Simulation summary

r2SCAN predicts that Ta₁₄WMo [P4/mmm, No. 123] has an interband part of Im ε(ω) at a photon energy of 0.5 eV of 37, an interband part of Im ε(ω) at a photon energy of 0.75 eV of 14, an interband part of Im ε(ω) at a photon energy of 1 eV of 8.0, an interband part of Im ε(ω) at a photon energy of 1.25 eV of 7.2, an interband part of Im ε(ω) at a photon energy of 1.5 eV of 7.8 and an interband part of Im ε(ω) at a photon energy of 2 eV of 9.8.

r2SCAN gives η-AuSn₄ [Ccce, No. 68] an interband part of Im ε(ω) at a photon energy of 0.5 eV of 99, an interband part of Im ε(ω) at a photon energy of 0.75 eV of 78, an interband part of Im ε(ω) at a photon energy of 1 eV of 78, an interband part of Im ε(ω) at a photon energy of 1.25 eV of 59, an interband part of Im ε(ω) at a photon energy of 1.5 eV of 53 and an interband part of Im ε(ω) at a photon energy of 2 eV of 37.

r2SCAN+rVV10 gives AuBi₃ [P2₁/m, No. 11] an interband part of Im ε(ω) at a photon energy of 0.5 eV of 101, an interband part of Im ε(ω) at a photon energy of 0.75 eV of 86, an interband part of Im ε(ω) at a photon energy of 1 eV of 68, an interband part of Im ε(ω) at a photon energy of 1.25 eV of 52, an interband part of Im ε(ω) at a photon energy of 1.5 eV of 46 and an interband part of Im ε(ω) at a photon energy of 2 eV of 30.

r2SCAN predicts that Sc₃RuZn₂ [Cmmm, No. 65] has an interband part of Im ε(ω) at a photon energy of 0.5 eV of 67, an interband part of Im ε(ω) at a photon energy of 0.75 eV of 31, an interband part of Im ε(ω) at a photon energy of 1 eV of 17, an interband part of Im ε(ω) at a photon energy of 1.25 eV of 14, an interband part of Im ε(ω) at a photon energy of 1.5 eV of 14 and an interband part of Im ε(ω) at a photon energy of 2 eV of 18.

r2SCAN gives CrIr₃ [P6₃/mmc, No. 194] an interband part of Im ε(ω) at a photon energy of 3 eV of 32 and an interband part of Im ε(ω) at a photon energy of 5 eV of 9.3.

r2SCAN predicts that BaIr₂Zn₂B [P4/mmm, No. 123] has an interband part of Im ε(ω) at a photon energy of 0.5 eV of 1.9, an interband part of Im ε(ω) at a photon energy of 0.75 eV of 4.7, an interband part of Im ε(ω) at a photon energy of 1 eV of 5.2, an interband part of Im ε(ω) at a photon energy of 1.25 eV of 10, an interband part of Im ε(ω) at a photon energy of 1.5 eV of 19 and an interband part of Im ε(ω) at a photon energy of 2 eV of 13.

r2SCAN+rVV10 predicts that Pd₃IrTe₈ [C2/m, No. 12] has an interband part of Im ε(ω) at a photon energy of 3 eV of 9.6 and an interband part of Im ε(ω) at a photon energy of 5 eV of 4.5.

r2SCAN predicts that Ta4GeC2Sb [P-6m2] has an interband part of Im ε(ω) at a photon energy of 0.5 eV of 34, an interband part of Im ε(ω) at a photon energy of 0.75 eV of 32, an interband part of Im ε(ω) at a photon energy of 1 eV of 34, an interband part of Im ε(ω) at a photon energy of 1.25 eV of 28, an interband part of Im ε(ω) at a photon energy of 1.5 eV of 32 and an interband part of Im ε(ω) at a photon energy of 2 eV of 21.

r2SCAN gives Ti₅Mo [P1̄, No. 2] an interband part of Im ε(ω) at a photon energy of 3 eV of 20 and an interband part of Im ε(ω) at a photon energy of 5 eV of 8.0.

r2SCAN predicts that Hf₂ZnC [R3m, No. 160] has an interband part of Im ε(ω) at a photon energy of 0.5 eV of 58, an interband part of Im ε(ω) at a photon energy of 0.75 eV of 32, an interband part of Im ε(ω) at a photon energy of 1 eV of 24, an interband part of Im ε(ω) at a photon energy of 1.25 eV of 34, an interband part of Im ε(ω) at a photon energy of 1.5 eV of 20 and an interband part of Im ε(ω) at a photon energy of 2 eV of 12.

r2SCAN predicts that CrIr [Cmmm] has an interband part of Im ε(ω) at a photon energy of 0.5 eV of 42, an interband part of Im ε(ω) at a photon energy of 0.75 eV of 44, an interband part of Im ε(ω) at a photon energy of 1 eV of 40, an interband part of Im ε(ω) at a photon energy of 1.25 eV of 38, an interband part of Im ε(ω) at a photon energy of 1.5 eV of 36 and an interband part of Im ε(ω) at a photon energy of 2 eV of 31.

r2SCAN predicts that Sr₃Nb₄O₁₂ [Im3̄, No. 204] has an interband part of Im ε(ω) at a photon energy of 3 eV of 0.04 and an interband part of Im ε(ω) at a photon energy of 5 eV of 4.6.